Computed values

According to ωB97M-V//ωB97X-D3(BJ), gaseous CH3CH2CH(CH3)N (remark: not checked against measurements) has an adiabatic ionisation potential (AIP) for forming the rearranged cation of 6.18 eV.
At the DFT (r2SCAN) level, V_O defect in the interface region of a-HfO2 on a-InGa3Zn2O8 (6.3 Å into the amorphous InGa3Zn2O8 from interface 2, total charge +1, reaction: H in the O vacancy → the vacancy + H on a nearby anion) (remark: one path at one site in one model; only H's modes are counted; not checked against measurements) shows a zero-point vibrational energy (ZPVE) correction to the forward barrier height, with H of -0.066 eV, a ΔE_ZPE‡ (forward, D) of -0.047 eV, a zero-point energy correction to the reverse barrier for hydrogen of -0.181 eV, a ZPE correction to the reverse activation energy (D) of -0.128 eV, a zero-point energy contribution to ΔE of reaction, with hydrogen of 0.115 eV and a zero-point vibrational energy (ZPVE) correction to the energy of reaction, deuterium case of 0.081 eV.
At the ωB97M-V/SMD//B3LYP-D4 with no outer waters level, [VO(H2O)5]²⁺(aq) (spin-1/2 octahedral complex) shows an IAO charge on V of 1.46 e, an average IAO charge per water ligand of 0.19 e, a net charge on the oxo O atom from IAO population analysis of -0.43 e, a most positive H atomic charge (IAO) of 0.454 e and a spin population at the V center of 1.16.
According to ωB97M(2)//PBE0-D3(BJ), the gas-phase reaction La(iPr-amd)3 → La(iPr-amd)2 + iPr-amd (iPr-amd: N,N'-diisopropylacetamidinato) (remark: not checked against measurements; the functionals disagree widely) has a bond dissociation energy at 298 K (as an enthalpy) of 476.8 kJ mol⁻¹.
At the DD-r²SCAN level, the complex formed by a nitrogen atom occupying an oxygen lattice site and a fluorine atom occupying an oxygen lattice site in monoclinic InGaZnO4 (indium gallium zinc oxide) (space group P2/m) (ordered cation sublattice, most stable configuration taken separately for each charge state) (remark: not checked against measurements) shows a V_rel (q = +1, EF = VBM) of 6.3 Å³ and a trace of the relaxation volume tensor for q = +1, EF at the CBM of 10.0 Å³.
At the transition-state theory on r²SCAN+rVV10 level, the etch step (*Si)2(*SiH)SiH + H2O(g) + NH3(g) → (*Si)2(*SiH)Si(OH) + H2(g) + NH3(g) (H2O replacing H, with NH3 as the proton's relay) on (2×1) Si(100) with H on every dimer atom, one each (periodic surface cell, 1.18 nm² in area) (remark: this method missed its lab check on barriers; the saddle may be that of another motion) shows a log10(k/s⁻¹) from the adsorbed state at 25 °C of -0.4, a log10(k/s⁻¹) from the adsorbed state at 250 °C of 4.2 and a log10(k/s⁻¹) from the adsorbed state at 600 °C of 6.6.
According to transition-state theory on optB88-vdW//r²SCAN+rVV10, the reaction O-H* + HfCp(NMe2)3 → O-Hf(C5H5)(NMe2)2* + HNMe2 (HfCp(NMe2)3 = (cyclopentadienyl)tris(dimethylamido)hafnium) at a full inhibitor layer of 1,2,4-triazole (bound by triazole + OH* → C2H2N3* + H2O; 3.4 per nm²) on a-SiO2 with a surface OH coverage of 4.1 per nm² (at a gas pressure of 10 Pa, in a 1.45 nm² simulation cell) (remark: not checked against measurements; from a constrained structure, not a true saddle; one patch of a glass that a learned potential made; the slab has a lower form; with estimated vibrations) has a log10(k/s⁻¹) from the adsorbed state at 250 °C of -7.6.
According to DFT (PBEsol), wz-AlN with a cation-site Sc concentration of 25% ((0001) film, 0% biaxial strain, one Al36Sc12N48 SQS) (remark: the same calculation in r2SCAN+rVV10 missed its lab check) has an in-plane optical dielectric constant (perpendicular to c) of 5.20 and an ε∞,∥ of 5.48.
According to LAK on r²SCAN geometries, an O atom (bonded to 1 In, 1 Ga and 1 Zn at 1.84 to 2.12 Å) in amorphous In-Ga-Zn oxide (In:Ga:Zn = 5:1:3) (defect-free, quenched sample 2) (remark: such values missed their lab check; a learned potential made the glass) has a ¹⁷O quadrupolar coupling constant C_Q of 4.62 MHz.
According to scalar-relativistic r²SCAN, a pair of neutral S and Tc atoms in vacuum (S → Tc (at rest), vs. E_lab, classical scattering on the repulsive part of V(r), lowest state found) (remark: not checked against measurements) has a nuclear stopping power per unit atomic number density at 133 eV of 184 eV Å², a nuclear stopping power per unit atomic number density at 398 eV of 345 eV Å², a nuclear stopping power per unit atomic number density at 1327 eV of 587 eV Å² and a nuclear stopping power per unit atomic number density at 3982 eV of 850 eV Å².
At the PBEsol + Boltzmann transport with a constant mean free path level, CuAu-type NaBi (relaxed using the r2SCAN functional) (remark: the same calculation in r2SCAN missed its lab check; without dispersion, so weakly bound layers or chains may lie too far apart; the lattice has imaginary phonons at 295 K in one or more functionals; so anisotropic that a polycrystal's value can lie far from the mean) shows a Hall carrier concentration nH at 295 K (from the magnitude of the mean RH) of 3.63 ×10²² cm⁻³ and a Hall mobility at 295 K divided by the mean free path in nm of 1.36 cm²/(V s).
At the DFT (LDA) level, the rutile modification of TiO2 (film of Cm symmetry, (111) orientation, epitaxially clamped to IrO2) (remark: not checked against measurements; its symmetry isn't settled) shows a strain-induced energy change ΔE from the zero-stress state of 35.4 meV per formula unit, an average in-plane normal stress (positive in tension) of -1.9 GPa, an in-plane strain ε∥ applied via the basal lattice parameter (> 0 for tension) of -2.46 % and an in-plane misfit strain from the c lattice constant (tensile positive) of 7.55 %.